Calculated properties

| formula | case | theory | remark | result |
|---|---|---|---|---|
| face-centered cubic cobalt | Zr_Co | GGA-PBEsol | the same calculation in RPBE missed its lab check | relaxation volume 8.6 Å³; slope of the formation energy with tensile biaxial strain in the (111) plane -186 meV/%; slope of the formation energy with tensile strain under uniaxial stress along [100] -34 meV/% |
| surface reaction HCOOH(ads) → COOH(ads) + H(ads) on Cp-covered Rh(111) (1.3 Cp nm⁻²) | supercell area of 1.57 nm² | harmonic transition-state theory on RPBE//rev-vdW-DF2 | any barrier to entering the layer is left out | log10 of the reaction probability per collision from the gas (300 °C, if the layer doesn't block it) -8.7 |
| a-InGaO (In:Ga = 1:5) | 13 O atoms (those within 4 Å of the defect) at interstitial H (charge -1; as H on metal; nearest metals Ga at 1.5 Å, Ga at 2.6 Å, Ga at 2.7 Å, In at 2.8 Å and Ga at 3.1 Å) | r²SCAN | not checked against measurements; a learned potential made the glass; usually not the lowest form at this charge; includes a lasting rearrangement of the glass; without the cell's charged background, about 0.2 eV higher per unit of positive charge | mean initial-state O 1s binding-energy shift (relative to the same atoms without the defect) 0.00 eV |
| amorphous SiO2 with 4.1 OH per nm² | band of the O-H stretch of weakly hydrogen-bonded OH bonded to Si (2 modes per cell) at the reacting site before the step O-H* + O-HfBr3* → (O)2HfBr2* + HBr (earlier: HfBr4 binds at O-H and loses Br as HBr), 1.5 nm² cell | r²SCAN+rVV10 | such values missed their lab check in r2SCAN+rVV10; one small patch, and a learned potential made the glass | harmonic wavenumber of the band's lowest mode 3699 cm-1; harmonic wavenumber of the band's highest mode 3732 cm-1; harmonic wavenumber (as seen by a field normal to the surface) 3713 cm-1; harmonic wavenumber (as seen by a field parallel to the surface) 3706 cm-1 |